## Cl interface diffusion at the Mo(110) ∥ Ru(0001) CSL interface, 15:16 coincidence cell, rotation angle 24.7°, Ru strained by 3% and 0.9%
DFT-r2SCAN results
remark: this method missed its lab check; an idealized interface
relative energy of substitutional Cl, referenced to the most stable Cl state there: 0.00 eV
relative stability of the Cl_Mo–V_Mo pair (energy above the most stable Cl state there): 1.22 eV
ΔE of the Cl interstitial or interstitialcy vs. the most stable Cl configuration there: 1.60 eV

## Cl diffusion along the Σ5 (210)[001] symmetric tilt grain boundary in fcc Cu
DFT-r2SCAN results
remark: this method missed its lab check
relative energy of substitutional Cl, referenced to the most stable Cl state there: 0.17 eV
relative stability of the Cl_Cu–V_Cu pair (energy above the most stable Cl state there): 0.00 eV
ΔE of the Cl interstitial or interstitialcy vs. the most stable Cl configuration there: 0.30 eV